Calculated properties

When Ge2 La1 Ru2 Si4 Y1 (Amm2) is calculated with HSE06, the calculated band gap is 0.00 eV.
We ran HSE06 on Ga1 Ni2 Pd1 (P4/mmm) (under biaxial strain of +1.6% in the (110) plane) (remark: doubtful: it relaxed to a cell whose proportions differ from the given one's by over 8%) and found that its calculated band gap is 0.00 eV.